Computed values

Formula, Space group, System, Method, Net magnetic moment [μB/atom]
FeRb2F5, "P4/mmm, no. 123", +1.5% uniaxial strain along [001], LDA+U, 0.00
Bi2GdO4Cl, "P4/mmm, no. 123", -2% biaxial strain in the (001) plane, AM05+U, 0.88
Co5Mn3, "Pmm2, no. 25", -, r²SCAN, 2.09
NpSi3, "P4/mmm, no. 123", +2.4% biaxial strain in the (001) plane, PBEsol+SOC, 0.00
W3ReS7Te, "P3m1, no. 156", -, r²SCAN, 0.05
C4H12Br4FeP, F-43m, at 2 GPa, LDA+U, 0.23
GdTe2, P4/nmm, -1% uniaxial strain along [001], mBEEF, 2.32
lutetium nickelate, "Pnma, no. 62", -, HSE, 0.20